Calculated properties

| crystal | symmetry | functional | average volume per atom [Å³ per atom] |
|---|---|---|---|
| LaAlGa2O6 | R-3, No. 148 | PBEsol | 12.4 |